DFT results

According to HSE06, the O-site N dopant in amorphous InGaZnO (In/Ga/Zn = 1/1/4) (remark: a learned potential made the glass; not checked against measurements, and a related check on crystals missed; the sites that gave a value needn't be typical) has a standard deviation over sites of the reaction energy of filling the O vacancy (from ½N2, charge 0 when empty and -1 when filled, Fermi level at the conduction band minimum) of 0.59 eV and a standard deviation over sites of the reaction energy of filling the O vacancy (from ½N2, charge +2 when empty and -1 when filled, Fermi level at the conduction band minimum) of 0.51 eV.
At the HSE06-D3(BJ)//r2SCAN+rVV10 level, the reaction H2(g) + Cl* → H* + HCl(g) (exchange with a surface group; the two bonds swap partners) at a surface Si atom that is rebonded to a step on Cl/Si(001)-(2×1) with rebonded SB-type steps (4.73 nm² cell) (remark: not checked against measurements; includes a rearrangement after desorption) shows an overall barrier (largest rise from any state to a later one, desorption included) of 2.00 eV.
At the HSE06 level, the magnesium-vacancy pair (MgAl–VN) in wurtzite AlN (in its lowest form at each charge) (remark: not checked against measurements) shows a transition level above valence band (+1/0) of 1.42 eV, a pressure coefficient of the transition level's height above the valence band (+1/0) of -25 meV/GPa and a pressure coefficient of the transition level's depth below the conduction band (+1/0) of 69 meV/GPa.
According to ωB97X-D3(BJ), gaseous TeEt2⁺ (doublet, cation of: diethyltellurium) has a Hirshfeld charge on the Te atom of 0.64 e, a Hirshfeld charge on each ethyl ligand of 0.18 e, a Hirshfeld spin population on the Te atom of 0.89 and a Hirshfeld spin population on each ethyl ligand of 0.05.
At the HSE06 level, the silicon interstitial (Si_{i}) in alpha-GeTe (space group R3m) (with the pure elements as reservoirs) (remark: a lower state may be missing; not checked against measurements) shows a formation energy with Fermi level in mid gap of 2.45 eV, a most stable charge with Fermi level in mid gap of -1 e, a formation energy with Fermi level at valence band top (charge +2) of 2.02 eV, a formation energy with Fermi level at valence band top (charge -1) of 2.81 eV and a formation energy with Fermi level at valence band top (charge -2) of 3.30 eV.
At the HSE06 + transition-state theory with r2SCAN prefactors level, an O vacancy holding two H in amorphous InGaZnO4 (cooled at 270 K/ps) (mean over sites) (remark: a learned potential made the glass; not checked against measurements; a larger cell would probably lower r2SCAN's barrier at some sites) shows a log10 of the lowest-barrier hop's rate per second (charge 0, from two H on metals to H2, at 100 °C) of -8.4, a log10 of the lowest-barrier hop's rate per second (charge 0, from two H on metals to H2, at 250 °C) of -2.1 and a log10 of the lowest-barrier hop's rate per second (charge 0, from two H on metals to H2, at 400 °C) of 1.4.
At the ωB97M-V/SMD//B3LYP-D4 level, the first intermediate in the aqueous oxidation of the Si-Ge bond of SiH2(OH)-GeH3 (a cluster model of SiGe) by peracetic acid (3 further explicit waters, etchant at 1 mol/L, multistep oxidation; at this point: adduct) shows a Si-Ge Wiberg bond order (bond to the leaving group) of 0.92, an intrinsic atomic orbital charge on the central Si of 0.92 e and an intrinsic atomic orbital charge on the leaving Ge of 0.12 e.
According to HSE06, an O vacancy with 2 Al in place of 2 Hf beside it near the interface of amorphous HfO2 on amorphous In3GaZn2O8 (0.1 Å into the amorphous HfO2 from interface 1) (remark: one site in one model; a lower structure may be missing; a nearby site is lower; a lower state of another sort isn't counted; includes a wider rearrangement of the stack; a hybrid's energy for a metal is a doubtful reference; not checked against measurements) has a passivation reaction energy (negative if exothermic) exchanging atoms with fcc Al and hcp Hf (Fermi level at mid-gap of amorphous In3GaZn2O8) of 6.86 eV.
According to PBEsol ΔSCF on r2SCAN+rVV10 geometries, a C atom (in C8H25MoN4; bonded to 3 H and N; one of 8 alike) of reacted Mo(NMe2)4 (turned into C8H25MoN4 (with H from the slab, on O)) on amorphous SiO2 with 4.1 OH per nm² (coverage 0.69 per nm²) (remark: not checked against measurements; one small patch, and a learned potential made the glass; the surface is metastable, as it has a lower form; other products may be lower) has a core-level C 1s binding-energy shift (relative to C bonded to 3 H and N in gaseous Mo(NMe2)4) of -0.26 eV.
According to transition-state theory on r2SCAN+rVV10, the reaction Ru(tmm)(CO)3 → Ru(tmm)(CO)2* + CO (Ru(tmm)(CO)3 = tricarbonyl(trimethylenemethane)ruthenium) at a full inhibitor layer of acetic acid (bound by AcOH + OH* → C2H3O2* + H2O; 4.5 per nm²) on hydroxylated monoclinic ZrO2(-111), with 4.5 bridging OH per nm² (1.33 nm² cell, gas at 10 Pa) (remark: not checked against measurements; from a constrained structure, not a true saddle; with estimated vibrations) has a log10 of the prefactor of the reaction from the adsorbed state in s⁻¹ (250 °C) of 13.1 and a log10 of the rate constant of the reaction from the adsorbed state in s⁻¹ (250 °C) of -21.0.
At the r2SCAN + Boltzmann transport with a constant relaxation time level, CoBe12 (space group I4/mmm) (r2SCAN structure) (remark: this method missed its lab check on Hall coefficients for a constant mean free path) shows an ordinary weak-field Hall coefficient at 295 K (negative if electron-like) (field along a) of 7.12 ×10⁻¹⁰ m³/C, an ordinary weak-field Hall coefficient at 295 K (negative if electron-like) (field along c) of -1.16 ×10⁻¹⁰ m³/C and an ordinary weak-field Hall coefficient at 295 K (negative if electron-like) (averaged over directions) of 4.36 ×10⁻¹⁰ m³/C.
At the HSE06 level, N on Si's site in beta-Si3N4 (space group P63/m) (charge 0, spin 1/2, about C1 symmetry, nucleus: Si with 4 N at 1.71 to 1.85 Å, 2.99 Å from the atom with the most spin) (remark: the isotropic part lacks core polarization) shows an isotropic ²⁹Si hyperfine coupling a of -13.2 MHz and an axial ²⁹Si hyperfine coupling b (A∥ = a + 2b) of -1.77 MHz.